DFT results

| crystal | space group | system | functional | remark | result |
|---|---|---|---|---|---|
| LiNbO3-type ZnTiO3 | R3c, rhombohedral | biaxial ε_∥ = +3%, (0001) plane | GGA-PBEsol | without LO-TO splitting | highest phonon wavenumber at q = 0 (without LO–TO splitting) 734 cm^-1 |
| YOs2P2 | I4/mmm, tetragonal | - | GGA-PBEsol | - | electronic density of states near the Fermi level (within about 0.2 eV) 0.336 states/eV per atom; VRH shear modulus G 113.2 GPa; isotropic Young's modulus in the Voigt–Reuss–Hill (VRH) scheme 284.5 GPa; second-order elastic constant C11 381.4 GPa; second-order elastic constant C12 146.9 GPa; second-order elastic constant C13 106.2 GPa |
| YAlF6 | Fm-3m, cubic | in the YGaF6 lattice | DD-r2SCANH | - | calculated VBM–CBM gap 13.56 eV |
| TlSnGaF6 | P3, trigonal | - | r2SCAN meta-GGA | - | lowest zone-centre optic mode frequency (negative when imaginary) -34.67 cm^-1; direction-averaged optical dielectric constant 2.821; static refractive index n(0) averaged over directions 1.680; birefringence (n_e − n_o) -0.072 |
| rock-salt CaTe | Fm-3m | +1.5% biaxial strain in the (110) plane | MACE-MPA-0+D3(BJ) (machine-learned potential) | - | energy relative to the unstrained structure 3.635 meV atom⁻¹; avg. in-plane stress (+ = tension) 1.212 GPa |
| HfZrCu | P4/nmm, tetragonal | - | MACE-MPA-0 (machine-learned potential) | - | mean atomic volume 19.2 Å³ per atom |
| MoBr3 | C2/m, monoclinic | in the MoCl3 lattice | HSE06 hybrid DFT | - | total magnetic moment per atom 0.00 Bohr magnetons per atom |
| TiTa2Mo | F-43m, cubic | - | r2SCAN meta-GGA | - | ρ 12.38 g/cm3; mean nearest-neighbour distance 2.803 Å; unit cell dimension a 6.474 Å; avg. NN distance at the Ta site (8 neighbors) 2.803 Å |